CdZn3S4 in P3m1, -1% biaxial strain in the (0001) plane; Stillinger-Weber (force field); mean atomic volume: 20.7 Å3/atom
MgCd2S3 in P63mc; r2SCAN; mean atomic volume: 24.5 Å3/atom
Cd₂SSe in No. 115; MACE-MPA-0 (machine-learned potential); mean atomic volume: 28.2 Å3/atom
TaVO5 in P21/m, -1.5% biaxial strain in the (010) plane; r2SCAN; a: 3.858 Å; unit-cell edge length b: 3.765 Å; lattice parameter c: 12.21 Å; crystallographic density Dx: 5.839 g/cm3; average distance from each atom to its closest neighbor: 1.806 Å; minimum first-shell coordination distance d_min of Ta: 1.891 Å